Compound	System	Theory	Remark	Mean Cl-Mo ICOHP (added Cl bonded to 1 Mo) [eV]	Mean Cl-Mo bond order ICOBI (added Cl bonded to 1 Mo)
chlorine-modified α-MoO3(010) (0.8 O/nm² of the bare surface replaced, each by 2 Cl)	1.29 nm² slab cell	r2SCAN+rVV10	a rebuilt layer, which a real surface needn't reach; from a provisional projection; the slab may be too thin	-4.96	0.91